[vdW-DF3-opt2] Cs2CaF4 [I4/mmm]: computed band gap = 6.2 eV
[DFT (PBEsol)] Cu2HfSe3(110) surface [C2/m], slab thickness = 11.2 Å: surface energy = 0.6 J/m²
[evGW@r2SCAN] TeO2 [Pmc2_1]: median energy of the optical transitions = 8.364 eV
[PBEsol+DMFT] Ni3Fe [P4/mmm]: largest lasting moment of a d shell in the paramagnet = 2.131 μB, largest instantaneous moment of a d shell = 2.542 μB
[r2SCAN+rVV10] V3W6Cr2(110) surface [C2/m], slab thickness = 8.5 Å: density of states within about 0.2 eV of the Fermi level = 0.764 states/eV per atom
[HSE06@PBE] AgBi2S3Cl(010) surface [P2_1/m], slab thickness = 7.9 Å: electron affinity = 4.0 eV
[HSE06 hybrid DFT] Rh2B(010) surface [Pnma], slab thickness = 3.8 Å: work function = 4.7 eV
[DFT-LDA] B1 ZnO, scandium incorporated on the zinc sublattice (Sc(Zn)), 1 out of 27: computed widest gap near the Fermi level = 1.098 eV, computed gap between filled and empty levels = 0.000 eV [experiment: undoped ZnO (phase not stated): band gap 3.37 eV (direct, bulk, approximate)]
[revM11] Cd3Zn4S4Se3 [R3m], neutral sulfur-on-selenium antisite defect (S(Se)) (site 2 of 3), 42-atom supercell: computed widest gap near the Fermi level = 6.856 eV, computed gap between filled and empty levels = 6.856 eV
[TM] CsRbTlSb [Imm2], (010) surface, 6.2 Å film: electron affinity = 1.2 eV
[EAM (force field)] Co3PdNi6 [P2_1/m]: bulk modulus = 170 GPa
[r2SCAN meta-GGA] PdPtNi4B2 [Amm2]: volume = 10 Å³ per atom
[HSE03] TiMoSi4(001) surface [C2/m], slab thickness = 21.2 Å: density of states within about 0.2 eV of the Fermi level = 0.394 states/eV per atom
[HSE06 hybrid DFT] Ca2RhIn3 [P63/mmc], neutral Ca vacancy, 36-atom cell, from the pure elements (remark: doubtful: it includes the strain energy of another functional's geometry): defect formation energy = 2.2 eV
[HISS] La3Ga2Ge4 [C2/m], (010) surface, 8.5 Å film (remark: doubtful: it includes the strain energy of another functional's geometry): surface energy = 0.8 J/m²
[DFT (PBEsol)] LaCu2Ga3 [P6/mmm], lead incorporated on the gallium sublattice (Pb(Ga)), 1 out of 18: density of states within about 0.4 eV of the Fermi level = 0.340 states/eV per atom